Computed values

Compound & System & Theory & Remark & Result \\
\hline
(0001)-oriented wurtzite Al$_{0.67}$Sc$_{0.33}$N between shorted (110)-oriented molybdenum electrodes & 8 cation planes thick, ordered alloy with zigzag chains of the rarer cation, bcc Mo strained to fit the film, single domain, with 1/3 F added for each outermost cation at its top interface, polarized away from the top interface & HSE06 band edges on the r²SCAN+rVV10 line-up & this method missed its lab check; an interface reacted & conduction-band offset from the electrode Fermi level (P away from the interface) 1.43 eV; conduction-band offset from the electrode Fermi level (P toward the interface) 1.73 eV; Schottky barrier for holes Φ$_{Bp}$ (P away from the contact) 2.74 eV; p-type SBH (polarization into the interface) 2.44 eV \\
shorted FeCAP made of (111)-oriented Pca21 Hf$_{0.5}$Zr$_{0.5}$O$_{2}$ and Ru(0001) electrodes & film 6 cation planes thick, ordered alloying, hcp Ru at the film's in-plane lattice constant, sharp monodomain, cubic fluorite reference for P, Al monolayer substituting the top electrode's film-side first plane, polarization pointing from the top interface toward the bottom & RPBE on r²SCAN+rVV10 geometries & the same calculation in HSE06 missed its lab check & conduction-band offset from the electrode Fermi level (P away from the interface) 1.02 eV; conduction-band offset from the electrode Fermi level (P toward the interface) 1.81 eV; Schottky barrier for holes Φ$_{Bp}$ (P away from the contact) 3.11 eV; p-type SBH (polarization into the interface) 2.32 eV \\
a shorted capacitor of polar (Pca21) Hf0.5Zr0.5O2 (001) between Ti-ended TiN(111) electrodes & 8 cation planes thick, ordered alloy, rock-salt TiN strained to fit the film, abrupt single-domain model, polarization counted from cubic fluorite, with 1/2 O removed for each outermost cation at its top interface, polarized away from the top interface & PBEsol on r²SCAN+rVV10 geometries & the same calculation in HSE06 missed its lab check; the film became distorted at an interface & conduction-band offset from the electrode Fermi level (P toward the interface) 0.33 eV \\
shorted FeCAP made of (001)-oriented Pca21 Hf$_{0.5}$Zr$_{0.5}$O$_{2}$ and Re(0001) electrodes & abrupt monodomain MFM stack, ordered alloy of 8 cation layers, hcp Re strained to the ferroelectric's lattice, P with respect to cubic fluorite & TASK on r²SCAN+rVV10 geometries & the same calculation in HSE06 missed its lab check; the electrode is strained by up to 5.5% & conduction-band offset from the electrode Fermi level (P away from the interface) 1.85 eV; conduction-band offset from the electrode Fermi level (P toward the interface) 2.85 eV; Schottky barrier for holes Φ$_{Bp}$ (P away from the contact) 3.52 eV; p-type SBH (polarization into the interface) 2.52 eV \\
ferroelectric Pca2_1 HfO$_{2}$(001) film sandwiched between Ti-terminated TiN(111) electrodes under short-circuit conditions & 8 cation planes thick, rock-salt TiN strained to fit the film, abrupt single-domain model, polarization counted from cubic fluorite, with 1/2 O added and 1/2 H added for each outermost cation at its top interface, polarized toward the top interface & PBEsol on r²SCAN+rVV10 geometries & the same calculation in HSE06 missed its lab check & conduction-band offset from the electrode Fermi level (P away from the interface) 0.92 eV; conduction-band offset from the electrode Fermi level (P toward the interface) 1.02 eV; Schottky barrier for holes Φ$_{Bp}$ (P away from the contact) 3.47 eV; p-type SBH (polarization into the interface) 3.37 eV \\
a shorted capacitor of polar (Pca21) Hf0.5Zr0.5O2 (001) between Mo(110) electrodes & 8 cation planes thick, ordered alloy, bcc Mo strained to fit the film, single domain, polarization counted from cubic fluorite, with Sn in place of all the outermost cations at its top interface, polarized toward the top interface & PBEsol on r²SCAN+rVV10 geometries & the same calculation in HSE06 missed its lab check; an interface reacted & conduction-band offset from the electrode Fermi level (P away from the interface) 1.37 eV; conduction-band offset from the electrode Fermi level (P toward the interface) 1.54 eV; Schottky barrier for holes Φ$_{Bp}$ (P away from the contact) 2.70 eV; p-type SBH (polarization into the interface) 2.52 eV \\
wurtzite AlN(0001) sandwiched between short-circuited Ru(0001) electrodes & 8 cation planes thick, hcp Ru strained to fit the film, abrupt single-domain model, with 1/3 N removed for each outermost cation at its top interface, polarized away from the top interface & r²SCAN+rVV10 & the same calculation in HSE06 missed its lab check & conduction-band offset from the electrode Fermi level (P away from the interface) 2.39 eV; conduction-band offset from the electrode Fermi level (P toward the interface) 3.17 eV; Schottky barrier for holes Φ$_{Bp}$ (P away from the contact) 2.56 eV; p-type SBH (polarization into the interface) 1.77 eV \\
(0001)-oriented wurtzite Al$_{0.67}$Sc$_{0.33}$N between shorted (111)-oriented platinum electrodes & 8 cation planes, ordered alloy with zigzag minority-cation chains, fcc Pt in-plane strained to the film, abrupt interfaces and one domain, metal atoms of the top electrode's first plane replaced by Al, polarization pointing out of the film at the top interface & HSE06 band edges on the r²SCAN+rVV10 line-up & this method missed its lab check; an electrode reconstructed & conduction-band offset from the electrode Fermi level (P away from the interface) 2.11 eV; conduction-band offset from the electrode Fermi level (P toward the interface) 1.72 eV; Schottky barrier for holes Φ$_{Bp}$ (P away from the contact) 2.01 eV; p-type SBH (polarization into the interface) 2.40 eV \\